r2SCAN+D3(BJ) run on Ga2Se2S in Cm, #8 finished: shortest S–neighbor distance in the first coordination shell = 2.302 Å, maximum first-shell S–neighbour separation r_max = 2.615 Å
DFT-r2SCAN run on KGeO6I in P312, -1.2% uniaxial strain along [1-100] finished: average volume per atom = 14.6 Å3/atom
N12 run on MgGeSb2 in I-42d finished: average volume per atom = 30.9 Å3/atom
DFT-r2SCAN run on In3Al3As5Sb in Cm, #8 finished: average volume per atom = 26.5 Å3/atom
DFT-PBEsol run on Ta2AlCo5 in C222, #21, -1.2% uniaxial strain along [100] finished: average volume per atom = 12.2 Å3/atom
rMS-RPBEl run on BaCu2As2 in P4/nmm, #129, +1.2% shear strain between [001] and [100] finished: density of states within about 0.2 eV of the Fermi energy = 0.381 states/eV per atom, E_strain = 0.526 meV atom⁻¹, tangential stress = 0.700 GPa
DFT-HSE06 run on TiHfSb in I4mm, #107 finished: density of states within about 0.2 eV of the Fermi energy = 0.729 states/eV per atom, average Fermi velocity = 2.645 10⁵ m/s
r2SCAN+rVV10 run on CdGe2I6 in C2/m finished: average volume per atom = 35.8 Å3/atom
DFT-HSE06 run on SrPtP2 in P2/m, #10 finished: formation energy from the elements = -1.04 eV per atom
MACE-MPA-0 (machine-learned potential) run on Ga4B2As3Sb3 in P3m1, #156 finished: C44 = 25.02 GPa, Hill-averaged Poisson ratio = 0.329, H_V (empirical estimate) = 3.507 GPa, aggregate compressional wave velocity V_P = 4.129 km s⁻¹, transverse sound velocity v_t of the polycrystalline aggregate = 2.086 km s⁻¹, elastic Debye temperature θ_D = 244.5 K
vdW-DF2 run on Rb2NaInCl4 in P2/m, #10 finished: electron effective mass = 0.71 m0
WC run on gamma′-tetranickel nitride finished: average volume per atom = 10.1 Å3/atom
PET-OMAD-S (machine-learned potential) run on Nb3MoW in Cmcm, #63 finished: formation energy from the elements = -0.07 eV per atom
DFT-r2SCAN run on LiRuBr4 in I-4, #82 (remark: doubtful) finished: hole effective mass m_h* harmonically averaged over directions = 3.187 m0
DFT-r2SCAN run on BaNiSn2 in R-3m, #166, on the lattice of BaPdSn2 finished: lowest zone-centre optic mode frequency (negative when imaginary) = 77.38 cm^-1, e-ph resistivity at 300 K (I ∥ ab) = 22.84 μΩ·cm, c-axis ρ_e-ph at 300 K = 52.22 μΩ·cm, total EPC strength λ = 0.288, electron mean free path at 300 K = 8.953 nm
N12 run on FrCs3Cl4 in Cmmm, #65 (remark: doubtful) finished: hole effective mass m_h* harmonically averaged over directions = 1.991 m0
r2SCAN+SOC run on YAuIn5 in P4/mmm, #123 finished: density of states within about 0.2 eV of the Fermi energy = 0.388 states/eV per atom
DFT-r2SCAN run on MgHgZnS3 in Imm2, #44 finished: hole effective mass m_h* harmonically averaged over directions = 0.471 m0
WC run on VRuFe4 in F-43m, #216 (remark: doubtful) finished: calculated E_g = 0.00 eV
DFT-r2SCAN run on V6PdSi in Pm-3, #200 finished: compression modulus = 210 GPa
r2SCAN+D3(BJ) run on InGeTe3 in P-31m finished: formation energy from the elements = -0.17 eV per atom
DFT-r2SCAN run on WGe2 in I4/mmm, +1% biaxial strain in the (001) plane (remark: without LO-TO splitting) finished: maximum zone-center phonon frequency (no LO-TO splitting) = 271 cm^-1
DFT-PBEsol run on Cs2RbRhCl6 in Fm-3m, #225 finished: average electronic part of the relative permittivity = 3.173, long-wavelength refractive index n_∞ averaged over polarisation directions = 1.781, Δn (n_e − n_o) = 0.000
HSEsol run on Hf2V3Co in R-3m, #166 (remark: without LO-TO splitting) finished: maximum zone-center phonon frequency (no LO-TO splitting) = 342 cm^-1